[r2SCAN, of the electrons alone, at long wavelengths] titanium dioxide in I-42d, tetragonal: n = 2.007, birefringence = 0.066 [measured: TiO2 (phase not stated): refractive index 2.584 (single crystal), size of the birefringence 0.287 (single crystal)]